Compound, Space group, System, Theory, Remark, Result
Pt2Ga, No. 51, "crystal structure from r²SCAN, cell edges b, c, a in order of increasing length", LAK, -, "specific Sharvin conductance, (001) plane 0.103 ×10¹⁵ S/m²; specific Sharvin conductance, (100) plane 0.129 ×10¹⁵ S/m²; specific Sharvin conductance, (010) plane 0.159 ×10¹⁵ S/m²; specific Sharvin conductance, (110) plane 0.161 ×10¹⁵ S/m²; specific Sharvin conductance, (101) plane 0.109 ×10¹⁵ S/m²; specific Sharvin conductance, (011) plane 0.150 ×10¹⁵ S/m²"
Ca2Cu, No. 62, "r²SCAN meta-GGA geometry, axes labelled c, a, b from longest to shortest", LAK, "without dispersion, so weakly bound layers or chains may lie too far apart", "specific Sharvin conductance, (001) plane 0.369 ×10¹⁵ S/m²; specific Sharvin conductance, (100) plane 0.380 ×10¹⁵ S/m²; specific Sharvin conductance, (010) plane 0.410 ×10¹⁵ S/m²; specific Sharvin conductance, (110) plane 0.415 ×10¹⁵ S/m²; specific Sharvin conductance, (101) plane 0.368 ×10¹⁵ S/m²; specific Sharvin conductance, (011) plane 0.423 ×10¹⁵ S/m²"
α-Ti2Be17, -, relaxed using the r2SCAN functional, LAK, -, "specific Sharvin conductance, (0001) plane 0.409 ×10¹⁵ S/m²; specific Sharvin conductance, (10-10) plane 0.433 ×10¹⁵ S/m²; specific Sharvin conductance, (11-20) plane 0.425 ×10¹⁵ S/m²; specific Sharvin conductance, (10-11) plane 0.423 ×10¹⁵ S/m²"
epsilon1-Cu3Ge, -, a < b setting, LAK, not checked against measurements, "specific Sharvin conductance, (001) plane 0.718 ×10¹⁵ S/m²; specific Sharvin conductance, (100) plane 0.804 ×10¹⁵ S/m²; specific Sharvin conductance, (010) plane 0.805 ×10¹⁵ S/m²; specific Sharvin conductance, (110) plane 0.835 ×10¹⁵ S/m²; specific Sharvin conductance, (101) plane 0.804 ×10¹⁵ S/m²; specific Sharvin conductance, (011) plane 0.753 ×10¹⁵ S/m²"